* tetragonal Cr-Mn-Ni compound CrMn₂Ni(110) slab (P4/mmm), 8.2 Å film: r²SCAN (remark: doubtful) net magnetic moment μ 1.11 Bohr magnetons per atom
* rhombohedral NaMo₆Se₈ (sodium molybdenum selenide) (R3̄), neutral Va_Se defect (next to 4 Mo), 30-atom cell, from the pure elements: r2SCAN+D3(BJ)-ATM (remark: doubtful: it includes the strain energy of another functional's geometry) E_f 3.13 eV
* orthorhombic TaRhP (tantalum rhodium phosphide) (Pnma), (001) surface, 14.3 Å film: GGA-PBEsol work function Φ 4.42 eV
* orthorhombic ordered Rb₀.₅K₀.₅Au(110) slab (Amm2), 10.0 Å film: r²SCAN mean nearest-neighbor separation 3.139 Å, film thickness measured between the outermost atomic centers 8.663 Å, minimum interatomic distance 2.892 Å
* NiAu5In4 (C2/m): r²SCAN V/N 20.4 Å3/atom
* In16P4SnAs11 (P2): PBEsol+D3(BJ) calculated occupied-unoccupied gap 0.000 eV
* hexagonal PbZnSe₂ (lead zinc selenide) (P6₃mc), Ga_Pb defect, 1 in 8: BEEF-vdW (remark: doubtful) ΔE_sub 0.59 eV
* monoclinic Ti₁₀PdSb₅ (titanium palladium antimonide) (C2), neutral Va_Ti defect (6-fold site), 32-atom cell: r²SCAN mean outward relaxation of the nearest neighbours around the defect -0.119 Å, maximum host-atom displacement Δr_max 0.184 Å
* cubic nickel germanate (Ni₂GeO₄) (Fd3̄m), Co_Ge defect, 1 in 8: r2SCAN+rVV10 (remark: doubtful: the run may have ended in a false, metastable or unconverged electronic or spin state) ΔE_sub 3.27 eV
* orthorhombic KAuSe (potassium gold selenide) (Cmcm), Zn_Au defect, 1 in 8: HSE (remark: doubtful: it includes the strain energy of another functional's geometry) ΔE_sub 1.58 eV
* BaCaPdAg (C2): r²SCAN V/N 29.1 Å3/atom
* AlAsSiS, In substituting for Al in a sheet, 1 in 12: GAM calculated largest gap near EF 2.207 eV, calculated occupied-unoccupied gap 2.207 eV
* Cu2O3 (Fdd2): r²SCAN E_f -0.55 eV/atom
* tetragonal Zr-Ag-In compound ZrAgIn₂ (P4/mmm), Ta_Zr defect, 1 in 8: GGA-PBEsol electronic DOS in a window of about ±0.4 eV centered on the Fermi energy 0.379 states/eV per atom
* ZrIrSi (zirconium iridium silicide), (100)-oriented film, about 13 Å thick: GGA-PBEsol work function Φ 4.83 eV
* trigonal Sc₃MnAl₃Si₂ (scandium manganese aluminum silicide) (P31m), Sn_Si defect, 1 in 6: r²SCAN (remark: not the ground state; doubtful: the cells may differ in a second way, such as a distortion that only some of them made, so their differences needn't come from the stated change) electronic DOS in a window of about ±0.4 eV centered on the Fermi energy 0.437 states/eV per atom, electron spin polarization in an energy window around EF -26.61 %, largest single-site spin moment (m_max) 2.608 μB